{"formula": "Nb2Co2SiGe", "sg": "P-4m2, no. 115", "case": "uniaxial [001] strain of +2.4%, laterally clamped", "xc": "SCAN", "computed E_gap [eV]": 1.22}
{"formula": "TiVSn2S8", "sg": "P2/m, no. 10", "xc": "PBEsol+DMFT", "computed E_gap [eV]": 0.00}
{"formula": "LiVPO", "sg": "Pmma, no. 51", "xc": "PBEsol+DMFT", "computed E_gap [eV]": 0.00}
{"formula": "AuAg2Bi4", "sg": "C2/m", "xc": "HSE12s", "computed E_gap [eV]": 0.00}